formula; symmetry; system; method; remark; I vibrational energy ħω (lowest of three modes, frozen host lattice) [meV]; I vibrational energy ħω (middle of three modes, frozen host lattice) [meV]; vibrational quantum hν of I in a rigid host (stiffest of three modes) [meV]
Ni3Al intermetallic; Pm-3m; bound I–vacancy pair, with the vacancy on the Al site,, I adjacent to 12 Ni; DFT (r2SCAN); run without spin, though r2SCAN would give the crystal moments; 18; 18; 18